First-principles data

Mn (Fm-3m), (110) surface, 5.0 Å film
functional: MEAM (force field)
surface energy σ: 1.5 J/m2

AgCu2Sn (Cmcm, orthorhombic), (001) face, 11.0 Å thick layer
functional: DFT (PBE)
remark: doubtful: it includes the strain energy of another functional's geometry
surface energy σ: 0.6 J/m2

hcp Au (P63/mmc, hexagonal), (0001) face, 4.8 Å thick layer
functional: DFT (PBE)
remark: doubtful: the k-mesh, or the interpolation on it, may be too coarse
surface energy σ: 0.7 J/m2
measured: Au (Fm-3m): mean surface energy 1.35 J/m²

CuGaAl (F-43m, cubic), (110) face, 6.1 Å thick layer
functional: DFT-LDA
remark: doubtful: it includes the strain energy of another functional's geometry
surface energy σ: 1.4 J/m2

face-centered cubic Ag, (110) face, 5.7 Å thick layer
functional: CHGNet 0.3.0 (machine-learned potential)
surface energy σ: 0.6 J/m2
measured: Ag (Fm-3m): mean surface energy 1.14 J/m² (crystal-vapour)

β-Cu2HgI4, (101) face, 10.8 Å thick layer
functional: DFT-LDA
surface energy σ: 0.3 J/m2

GaAl4Sb5 (Imm2, orthorhombic), (100) face, 6.5 Å thick layer
functional: vdW-DF2
remark: doubtful: it includes the strain energy of another functional's geometry
surface energy σ: 0.6 J/m2

NiAg2Cu3 (C2/m, monoclinic), (100) face, 8.0 Å thick layer
functional: EAM (force field)
surface energy σ: 1.2 J/m2

PtCu5 (Cmmm, orthorhombic), (010) face, 21.5 Å thick layer
functional: MACE-MPA-0 (machine-learned potential)
surface energy σ: 1.5 J/m2

CrSe (P63/mmc, hexagonal), (11-20) face, 3.7 Å thick layer
functional: DFT (PBEsol)
remark: not the ground state
surface energy σ: 0.4 J/m2

B2 NiAl, (110) face, 8.2 Å thick layer
functional: optB86b-vdW
remark: doubtful: it includes the strain energy of another functional's geometry
surface energy σ: 1.9 J/m2

rutile-type CrO2, (001) face, 5.8 Å thick layer
functional: WC
remark: doubtful: it includes the strain energy of another functional's geometry
surface energy σ: 1.5 J/m2